gaseous AlHBr, name: bromohydridoaluminium by binary-encounter-Bethe (BEB) theory on G0W0 levels//ωB97X-D3(BJ) (remark: not checked against measurements) → electron energy E_max at peak ionization cross section 54 eV
gaseous Ga(C5Me5)Me, name: methyl(pentamethylcyclopentadienyl)gallium by binary-encounter-Bethe (BEB) theory on G0W0 levels//ωB97X-D3(BJ) (remark: not checked against measurements) → electron energy E_max at peak ionization cross section 70 eV
gaseous AsF4, name: arsenic tetrafluoride by binary-encounter-Bethe (BEB) theory on G0W0 levels//ωB97X-D3(BJ) (remark: not checked against measurements) → electron energy E_max at peak ionization cross section 112 eV
gaseous Si(NMe2)3, name: tris(dimethylamido)silicon by binary-encounter-Bethe (BEB) theory on G0W0 levels//ωB97X-D3(BJ) (remark: not checked against measurements) → electron energy E_max at peak ionization cross section 71 eV
gaseous GaMe3(PMe3), name: trimethyl(trimethylphosphine)gallium by binary-encounter-Bethe (BEB) theory on G0W0 levels//ωB97X-D3(BJ) (remark: not checked against measurements) → electron energy E_max at peak ionization cross section 70 eV
gaseous MgCl(NHMe), name: chloro(methylamido)magnesium by binary-encounter-Bethe (BEB) theory on G0W0 levels//ωB97X-D3(BJ) (remark: not checked against measurements) → electron energy E_max at peak ionization cross section 66 eV
gaseous GaMe(OH)2, name: dihydroxo(methyl)gallium by binary-encounter-Bethe (BEB) theory on G0W0 levels//ωB97X-D3(BJ) (remark: not checked against measurements) → electron energy E_max at peak ionization cross section 87 eV
gaseous BCl(NH2), name: amidochloroboron by binary-encounter-Bethe (BEB) theory on G0W0 levels//ωB97X-D3(BJ) (remark: not checked against measurements) → electron energy E_max at peak ionization cross section 70 eV